Calculated properties

Compound & Space group & System & Method & Remark & Work function [eV] \\
\hline
LaIr$_2$Al$_2$ & - & (100) thin film, slab thickness of about 8 Å, surface indexed in the ordered cell & DFT-LDA & - & 4.23 \\
Ga$_2$S$_2$Te & - & two-dimensional crystal & HSE06 hybrid DFT & doubtful & 5.42 \\
GdPtSi & I4$_1$md, tetragonal & (110) face, 5.8 Å thick film & r2SCAN meta-GGA & - & 3.79 \\
InSnBi & F$\bar{4}$3m, cubic & (110) face, 5.2 Å thick film & DFT-LDA & - & 4.33 \\
Pd$_3$Au$_8$ & C2/m, monoclinic & (001) face, 9.9 Å thick film & r2SCAN meta-GGA & - & 5.15 \\
NbRu$_3$ & - & (0001) thin film, roughly 9 Å in thickness, outermost Ru sites occupied by Co & DFT (PBEsol) & - & 4.54 \\
Y5PtZn4 & P4/mmm & (110) surface, 5.0 Å film & DFT (PBEsol) & - & 3.30 \\
Ti4AlSnC2 & P-6m2 & (11-20) surface, 7.7 Å film & DFT (PBEsol) & - & 3.53 \\
ScHfIrCu & F$\bar{4}$3m, cubic & (110) face, 4.5 Å thick film & vdW-DF3-opt2 & - & 3.84 \\
InGaAs2 & R-3m & (11-20) surface, 3.9 Å film & DFT (PBEsol) & doubtful & 4.75 \\
La2PtPd & - & (11-20) film, about 8 Å thick ({110} on the underlying cubic axes), with Gd for the outermost La & DFT (PBEsol) & - & 3.61 \\
Zr3Se2 & I4/mmm & (100) surface, 3.7 Å film & r2SCAN meta-GGA & - & 3.37 \\
Ti$_3$Ru$_2$ & P4/mmm, tetragonal & (101) face, 6.0 Å thick film & DFT (PBEsol) & - & 3.92 \\
Ta$_2$NiGe & P2$_1$/m, monoclinic & (001) face, 13.1 Å thick film & HSE06 hybrid DFT & - & 3.92 \\
Nb$_3$Si$_2$ & P4/mbm, tetragonal & (100) face, 10.1 Å thick film & optB88-vdW & - & 4.61 \\
Bi$_3$SeS$_3$ & P2$_1$/m, monoclinic & (010) face, 5.7 Å thick film & rev-vdW-DF2 & - & 4.61 \\